Computed values

According to r2SCAN, an O atom (bonded to 3 In; 2.91 Å from the defect) at an O vacancy (charge 0; the missing O was bonded to 2 In, 1 Ga and 1 Zn; nearest metals Ga at 1.6 Å, In at 1.9 Å, Zn at 2.0 Å, In at 2.3 Å and In at 3.6 Å) in amorphous InGaZnO4 quenched at 270 K/ps (remark: such values missed their lab check; a learned potential made the glass) has an oxygen-17 quadrupolar coupling C_Q of 3.78 MHz and a quadrupolar asymmetry parameter η_Q of 0.82.